DFT results

DFT-PBEsol gives In2 O3 S3 Si2 (space group P1) a CBM effective mass of 0.53 m_0.
r2SCAN+D3(BJ) gives Ga2TeS (space group P63mc) a CBM effective mass of 0.21 m_0.